First-principles data

We ran r2SCAN+U on Ca$_2$VWO$_6$ (space group P2$_1$/c, No. 14) and found that its shortest W–O bond length is 1.93 Å, its shortest V–O bond length is 2.07 Å and its shortest Ca–O bond length is 2.33 Å.

We ran r2SCAN with spin–orbit coupling on n-type carriers in Ba$_3$PdAl$_{10}$O$_{20}$ (space group C2/m, No. 12) (remark: The electrons are so heavy that they may hop rather than move in bands, which the calculation assumes) and found that its thermoelectric power at 600 K and a carrier density of 1e+18 cm⁻³ is -746 μV/K, its thermoelectric power at 600 K and a carrier density of 1e+19 cm⁻³ is -548 μV/K, its thermoelectric power at 600 K and a carrier density of 1e+20 cm⁻³ is -348 μV/K and its thermoelectric power at 600 K and a carrier density of 1e+21 cm⁻³ is -139 μV/K.

When Cu$_2$SiS$_3$ (space group Cmc2$_1$, No. 36) is calculated with DFT (r2SCAN), the elastic tensor component C$_{44}$ is 32.3 GPa, the elastic tensor component C$_{55}$ is 34.5 GPa and the elastic tensor component C$_{66}$ is 37.4 GPa.

When holes in CoPSe (space group Pbca) is calculated with r2SCAN with spin–orbit coupling (remark: The undoped crystal's own electrons and holes change the coefficient by 10 μV/K or more up to 10¹⁹ per cm³ at 900 K, and the second set's often at heavier doping and lower temperature too. Those values hang on the gap, and on giving electrons and holes the same relaxation time. r2SCAN usually makes a gap too narrow. HSE06 gives these bands a gap of 1.45 eV), the thermoelectric power at 600 K and a carrier density of 1e+18 cm⁻³ is 643 μV/K, the thermoelectric power at 600 K and a carrier density of 1e+19 cm⁻³ is 447 μV/K, the thermoelectric power at 600 K and a carrier density of 1e+20 cm⁻³ is 255 μV/K and the thermoelectric power at 600 K and a carrier density of 1e+21 cm⁻³ is 103 μV/K.

We ran DFT (r2SCAN) on ordered Hf$_{0.5}$Ti$_{0.5}$O$_2$ (space group P1, No. 1) (remark: signs depend on the cell's orientation) and found that its SHG coefficient d$_{16}$ is -0.38 pm/V, its SHG coefficient d$_{31}$ is 0.11 pm/V, its SHG coefficient d$_{14}$ is -0.04 pm/V and its SHG coefficient d$_{32}$ is 0.02 pm/V.

When VAs$_2$O$_7$ (space group P2$_1$, No. 4) is calculated with r2SCAN+U, the mean on-site interatomic force constant (IFC) for V is 367 N/m, the mean on-site interatomic force constant (IFC) for As is 742 N/m and the mean on-site interatomic force constant (IFC) for O is 278 N/m.

We ran r2SCAN+rVV10 on RbCuMnTe$_2$ (space group I-4m2, No. 119) (at a temperature of 300 K) and found that its frequency below which phonons contribute 50% of κ$_L$ is 32 cm⁻¹ and its frequency below which phonons contribute 90% of κ$_L$ is 66 cm⁻¹.

When n-type carriers in ordered BeSnAs$_{1.5}$P$_{0.5}$ (space group C2, No. 5) is calculated with HSE06 with spin–orbit coupling, the maximum PF/τ at 300 K with a Seebeck coefficient of at least 100 μV/K in magnitude is 7.1 ×10¹⁰ W/(m K² s) and the maximum PF/τ at 600 K with a Seebeck coefficient of at least 100 μV/K in magnitude is 44 ×10¹⁰ W/(m K² s).

When HgBeSe2 (space group I-42d) is calculated with DFT (r2SCAN), the powder SHG coefficient is 40.8 pm/V, the maximum SHG coefficient d for parallel pump and harmonic polarizations is 55.8 pm/V and the Miller's delta is 0.125 pm/V.

When Ni$_2$FeSbO$_6$ (space group R3, No. 146) is calculated with r2SCAN+U, the Ni phonon band center is 231 cm⁻¹, the Fe phonon band center is 242 cm⁻¹, the Sb phonon band center is 238 cm⁻¹ and the O phonon band center is 462 cm⁻¹.

We ran r2SCAN+U on MnSc$_2$CrO$_6$ (space group P2$_1$/c, No. 14) (at a temperature of 600 K) and found that its 100 × F$_{cubic}$/F$_{harmonic}$ at classical thermal displacements is 20, its four-phonon percentage of the total scattering rate of heat-carrying phonons is 13 and its percentage contribution of tunneling to thermal conductivity is 25.

When BiNi$_2$O$_4$ (space group Fd-3m, No. 227) is calculated with DFT (r2SCAN), the shortest Ni–O bond length is 2.05 Å and the shortest Bi–O bond length is 2.14 Å.

We ran r2SCAN+U on SrMnSi$_2$O$_6$ (space group C2/c, No. 15) and found that its Sr root mean square displacement (1D RMSD) at 298 K is 0.089 Å, its Mn root mean square displacement (1D RMSD) at 298 K is 0.078 Å, its Si root mean square displacement (1D RMSD) at 298 K is 0.065 Å and its O root mean square displacement (1D RMSD) at 298 K is 0.085 Å.

We ran DFT (r2SCAN) on CaSF (space group Cmce, No. 64) (at a temperature of 300 K) and found that its a-axis lattice thermal conductivity is 2.9 W/mK, its LTC along the b-axis is 4.2 W/mK and its LTC along the c-axis is 4.1 W/mK.

When Ti$_2$Rh (space group I4/mmm, No. 139) (at a temperature of 300 K) is calculated with DFT (r2SCAN) (remark: metallic, and in good metals electrons carry most of the heat; the lattice part leaves out scattering by electrons, so may be too high), the electronic thermal conductivity LσT at 300 K (Wiedemann–Franz) is 75 W/mK, the lattice contribution to the thermal conductivity is 28 W/mK, the lattice thermal conductivity without isotope scattering is 31 W/mK, the polycrystalline lattice thermal conductivity (100 nm grain size) is 19 W/mK, the phonon thermal diffusivity is 11 mm²/s, the ρc_v is 2.49 MJ/(m³ K) and the mode-heat-capacity-weighted average anharmonic linewidth as a percentage of frequency is 0.30.

We ran PBEsol with spin–orbit coupling on BaAu (space group Pnma, No. 62) and found that its median phonon energy weighted by contribution to the resistivity at 77 K is 6.7 meV.

We ran DFT (r2SCAN) on rock-salt RbF (space group Fm-3m, No. 225) and found that its gravimetric heat capacity at constant volume (298 K) is 0.459 J/g·K.

When In$_6$WO$_{12}$ (space group R-3, No. 148) (at a temperature of 300 K) is calculated with DFT (r2SCAN), the frequency below which phonons contribute 50% of κ$_L$ is 49 cm⁻¹ and the frequency below which phonons contribute 90% of κ$_L$ is 169 cm⁻¹.

We ran r2SCAN and r2SCAN+rVV10 on BPS$_4$ (space group I222, No. 23) (remark: signs depend on the cell's orientation) and found that its linear electrooptic coefficient r41 (ionic term) is 0.98 pm/V, its linear electrooptic coefficient r52 (ionic term) is 0.26 pm/V and its linear electrooptic coefficient r63 (ionic term) is 0.13 pm/V.

When BaHI (space group P4/nmm, No. 129) is calculated with r2SCAN+rVV10, the vibrational free energy at 50 K is 55 meV atom⁻¹, the vibrational free energy at 100 K is 48 meV atom⁻¹, the vibrational free energy at 200 K is 25 meV atom⁻¹, the vibrational free energy at 298 K is -7 meV atom⁻¹, the vibrational free energy at 600 K is -142 meV atom⁻¹ and the vibrational free energy at 1000 K is -377 meV atom⁻¹.

When AgCrSnSe2S2 (space group Imm2) is calculated with hybrid DFT (HSE06), the high-frequency dielectric constant is 8.63, the refractive index n is 2.94, the Δn is 0.058, the below-gap reflectance is 0.242 and the electronic polarizability is 26.7 Å³ per formula unit.

We ran r2SCAN with spin–orbit coupling on n-type carriers in ZnInAsTe (space group R3m, No. 160) (remark: The undoped crystal's own electrons and holes change the coefficient by 10 μV/K or more up to 10¹⁸ per cm³ at 900 K, and the second set's often at heavier doping and lower temperature too. Those values hang on the gap, and on giving electrons and holes the same relaxation time. r2SCAN usually makes a gap too narrow. HSE06 gives these bands a gap of 0.81 eV) and found that its maximum PF/τ at 900 K with a Seebeck coefficient of at least 100 μV/K in magnitude is 4.7 ×10¹⁰ W/(m K² s).

When n-type carriers in W$_2$NiB$_2$ (space group Immm, No. 71) is calculated with r2SCAN with spin–orbit coupling (remark: The undoped crystal's own electrons and holes change the coefficient by 10 μV/K or more up to 10²¹ per cm³ at 300 K, up to 10²¹ at 600 K and up to 10²¹ at 900 K, and the second set's often at heavier doping and lower temperature too. Those values, of which some even have their sign reversed, hang on the overlap, and on giving electrons and holes the same relaxation time. r2SCAN can close a real gap. HSE06 gives these bands no gap), the largest ratio of power factor to scattering time at 300 K is 0.25 ×10¹⁰ W/(m K² s), the largest ratio of power factor to scattering time at 600 K is 0.13 ×10¹⁰ W/(m K² s) and the largest ratio of power factor to scattering time at 900 K is 0.22 ×10¹⁰ W/(m K² s).

When SrCa$_4$Se$_5$ (space group C2/m, No. 12) is calculated with r2SCAN+rVV10 and r2SCAN, the strongest IR peak position is 180 cm⁻¹, the highest infrared intensity among the vibrational modes is 800 km/mol, the total infrared absorption intensity is 2778 km/mol and the highest infrared-active longitudinal optical mode frequency is 260 cm⁻¹.

We ran HSE06 with spin–orbit coupling on holes in LiAlSi (space group F-43m) and found that its thermoelectric power at 300 K and a carrier density of 1e+18 cm⁻³ is 497 μV/K, its thermoelectric power at 300 K and a carrier density of 1e+19 cm⁻³ is 302 μV/K, its thermoelectric power at 300 K and a carrier density of 1e+20 cm⁻³ is 127 μV/K and its thermoelectric power at 300 K and a carrier density of 1e+21 cm⁻³ is 30 μV/K.

We ran HSE06 with spin–orbit coupling on SrZrSe$_3$ (space group Pnma, No. 62) and found that its intrinsic thermopower at 600 K with a scattering rate proportional to the density of states is 211 μV/K and its intrinsic thermopower at 900 K with a scattering rate proportional to the density of states is 111 μV/K.

When Dy2NiMnO6 (space group P21/c) (at 300 K) is calculated with r2SCAN+U, the κ$_L$ along a in a single 100 nm grain is 4.2 W/mK, the κ$_L$ along b in a single 100 nm grain is 4.2 W/mK and the κ$_L$ along c in a single 100 nm grain is 4.3 W/mK.

We ran DFT (r2SCAN) on Li2TaNbO6 (space group R3) and found that its longitudinal e$_{max}$ is 4.55 C/m2, its maximum longitudinal piezoelectric strain constant is 29.1 pC/N, its largest shear piezoelectric modulus d is 57.9 pC/N, its magnitude of the hydrostatic piezoelectric coefficient d$_h$ is 5.4 pC/N, its largest longitudinal piezoelectric voltage constant is 57.5 mV m/N and its maximum k_t² is 22.2 %.

When AgSnVO$_5$ (space group C2/c, No. 15) is calculated with r2SCAN with spin–orbit coupling (remark: The undoped crystal's own electrons and holes change the coefficient by 10 μV/K or more up to 10¹⁸ per cm³ at 900 K, and the second set's often at heavier doping and lower temperature too. Those values hang on the gap, and on giving electrons and holes the same relaxation time. r2SCAN usually makes a gap too narrow. HSE06 gives these bands a gap of 2.76 eV; The holes are so heavy that they may hop rather than move in bands, which the calculation assumes), the intrinsic σ/τ at 900 K is 0.00076 ×10¹⁸ per Ω m s.

We ran DFT (r2SCAN) on Y$_5$Ge$_2$O$_{12}$ (space group C2/m, No. 12) (remark: may be too low, without LO-TO splitting) and found that its phonon cutoff frequency is 681 cm⁻¹.

We ran DFT (r2SCAN) on tetragonal scheelite LuNbO$_4$ and found that its strongest IR peak position is 638 cm⁻¹, its highest infrared intensity among the vibrational modes is 3008 km/mol, its total infrared absorption intensity is 6268 km/mol and its highest infrared-active longitudinal optical mode frequency is 826 cm⁻¹.

When SrMgSi2 (space group Pnma) is calculated with DFT (r2SCAN), the square root of the a-axis mean-square displacement of Sr at 298 K is 0.088 Å, the root mean square displacement (RMSD) of Sr along the crystallographic b axis at 298 K is 0.093 Å, the root-mean-square displacement of strontium along the c axis at 298 K is 0.092 Å, the square root of the a-axis mean-square displacement of Mg at 298 K is 0.102 Å, the root mean square displacement (RMSD) of Mg along the crystallographic b axis at 298 K is 0.092 Å and the root-mean-square displacement of magnesium along the c axis at 298 K is 0.091 Å.